Computed values

Within r2SCAN, Ga2Ti5N3 (#166) is found to have an atomic volume of 12.2 A^3/atom.
Ba3Sc2O6 (I4/mmm) was studied in r2SCAN, where its volumetric mass density equals 5.38 g/cm^3, its energy above the convex hull of competing phases equals -11 meV atom⁻¹ and its cohesive energy (E_coh) equals 6.16 eV per atom.